Crystal  Space group  Theory  Result  expt.
Mg2Cu3Ge  P63/mmc  DFT (r2SCAN)  absorptive part of the interband relative permittivity at 3 eV 14; absorptive part of the interband relative permittivity at 5 eV 5.6  -
SrCe2Se4  I-42d  r2SCAN+rVV10  first-neighbor distance r(Ce–Se) 2.99 Å; first-neighbor distance r(Sr–Se) 3.08 Å  -
Nb4BSe5  C2/m  DFT (r2SCAN)  C44 55.8 GPa; C55 40.2 GPa; C66 47.4 GPa; C15 4.9 GPa; C25 -10.3 GPa; C35 -15.5 GPa  -
K2(PF6)F2  C2/m  DFT (r2SCAN)  formation energy from the elements -2.72 eV/atom  -
Ca2Ag2US6  C2/m  r2SCAN+rVV10  average QTAIM charge of Ag 0.46 e; average QTAIM charge of Ca 1.52 e; average QTAIM charge of U 2.17 e; average QTAIM charge of S -1.02 e  -
AgHg6F12  R-3  DFT (r2SCAN)  first-neighbor distance r(Hg–F) 2.29 Å; first-neighbor distance r(Ag–F) 2.40 Å  -
Y12Al7Ge  I4/mcm  DFT (r2SCAN)  NN Al–Al separation 2.76 Å; first-neighbor distance r(Y–Al) 2.99 Å; first-neighbor distance r(Y–Ge) 3.02 Å  -
Sc2Rh2Zn  C2/c  DFT (r2SCAN)  mean imaginary part of the interband dielectric function from 800 to 2500 nm 33  -
La6Ga11NbO28  C2  DFT (r2SCAN)  b-axis hole effective mass 5.6 m_e; effective hole mass along a direction 5° from the a axis 15 m_e; valence-band hole effective mass at an angle of 5° to the reciprocal axis c* 34 m_e  -
LaYO3 (lanthanum yttrium oxide)  Imma  DFT (r2SCAN)  ∂E_g/∂p 34.2 meV/GPa; computed bandgap volume deformation potential α_V -4.52 eV; computed logarithmic volume derivative of the minimum direct bandgap -4.52 eV; bulk modulus 132 GPa  -
BaCu2Al9  I41/amd  DFT (r2SCAN)  energy width ΔE of the hyperbolic window 0.00 eV; mean imaginary part of the interband dielectric function from 800 to 2500 nm 91  -
ZrNi5P2  Immm  DFT (r2SCAN)  CIELAB lightness L* 76; CIELAB a* 2; b* value 10; colour coordinate C* (CIELAB) 10  -
BaSrAl4  Imm2  DFT (r2SCAN)  average QTAIM charge of Ba 1.04 e; average QTAIM charge of Sr 1.28 e; average QTAIM charge of Al -0.58 e  -
CaOsF6  R-3  DFT (r2SCAN)  Os-projected spin moment magnitude from a calculation with spin-orbit coupling 0.96 Bohr magnetons  -
Rb2NaSbCl6  Fm-3m  r2SCAN+rVV10  computed min. direct gap (incl. SOC) 3.46 eV  -
Ba5B4O10F2  C2/c  DFT (r2SCAN)  fluorine electric field gradient (V_zz) 0.48 ×10²¹ V/m²; asymmetry parameter η of the F EFG tensor 0.97  -
In2SbTe  P4/mmm  r2SCAN+rVV10  number of electrons in occupied 5s states per In atom 1.3; barycentre of the filled part of the In 5s band referenced to the Fermi energy -5.03 eV; number of electrons in occupied 5p states per In atom 1.7; number of electrons in occupied 5s states per Sb atom 1.6; barycentre of the filled part of the Sb 5s band referenced to the Fermi energy -8.97 eV; number of electrons in occupied 5p states per Sb atom 3.4  -
LuFe2B2  I4/mmm  DFT (r2SCAN)  NN B–B separation 1.98 Å; first-neighbor distance r(Fe–B) 2.18 Å; first-neighbor distance r(Lu–B) 2.62 Å  -
LaAgSi2  Cmcm  DFT (r2SCAN)  C11 154 GPa; C12 66.3 GPa; C13 48.6 GPa; C22 173 GPa; C23 65.8 GPa; C33 150 GPa  -
orthorhombic-I zirconia  Pbca  DFT (r2SCAN)  formation energy from the elements -3.73 eV/atom  ZrO2 (phase not stated): formation enthalpy = -259 kcal/mol (298 K)
K2PdP2  Cmcm  r2SCAN+rVV10  average QTAIM charge of K 0.78 e; average QTAIM charge of Pd -0.23 e; average QTAIM charge of P -0.66 e  -
Co2Pd2O7  Fd-3m  r2SCAN+U  cobalt electric field gradient (V_zz) -2.91 ×10²¹ V/m²; asymmetry parameter η of the Co EFG tensor 0.00; size of the Co NMR quadrupolar coupling C_Q 29.5 MHz; highest pure quadrupole resonance frequency of cobalt 6.33 MHz  -
CaMgIn6  P4/mmm  DFT (r2SCAN)  bare intraband plasma frequency ħω_p 7.50 eV; lowest bare plasma energy over all polarisations 7.38 eV; lowest bulk plasmon energy 11.48 eV; plasmonic figure of merit −ε′/ε″ at 633 nm 2.1; solar absorptance at zero transmittance 14 %; daylight transmission at 10 nm thickness 20 %  -
Cu3P11  Cm  DFT (r2SCAN)  C46 -6.3 GPa  -
ordered Hg0.5Cd0.5Se  R3m  r2SCAN+rVV10  R at λ = 450 nm 30 %; R at λ = 550 nm 26 %; R at λ = 633 nm 26 %; R at λ = 650 nm 26 %  -
RhGa2  Cmcm  DFT (r2SCAN)  σ_abs/V for a small spherical nanoparticle in water at λ = 400–700 nm 12 μm²/μm³; σ_abs/V for a small spherical nanoparticle in water at λ = 700–1350 nm 5.7 μm²/μm³  -
GaAsO4·H2O  C2/c  r2SCAN shifted to the HSE06 gap  n at 589 nm along the indicatrix axis 43° from the crystallographic c axis 1.71; index of refraction along b at a wavelength of 589 nm 1.72; 589 nm refractive index along an indicatrix axis inclined at 19° to a 1.78  -
C11H18Cl2N4OPdS  P-1  r2SCAN+rVV10  average QTAIM charge of N -1.33 e; average QTAIM charge of H 0.10 e; average QTAIM charge of Pd 0.56 e; average QTAIM charge of C 0.39 e; average QTAIM charge of O -1.35 e; average QTAIM charge of S 1.29 e  -
MgAl6O10  Cm  hybrid DFT (HSE06)  computed E_gap with SO coupling 4.81 eV  -
Ta4Cr2Ge3C3  C2/c  DFT (r2SCAN)  number of electrons in occupied 4p states per Ge atom 2.8; barycentre of the filled part of the Ge 4p band referenced to the Fermi energy -3.75 eV; number of electrons in occupied 2p states per C atom 3.3; barycentre of the filled part of the C 2p band referenced to the Fermi energy -4.94 eV  -
LaTcRhSi2  I-4m2  DFT (r2SCAN)  first-neighbor distance r(Rh–Si) 2.40 Å; first-neighbor distance r(Tc–Si) 2.40 Å; first-neighbor distance r(La–Tc) 3.28 Å  -
V6CoGa  Pm-3  DFT (r2SCAN)  number of electrons in occupied 4p states per Ga atom 2.7; barycentre of the filled part of the Ga 4p band referenced to the Fermi energy -3.25 eV  -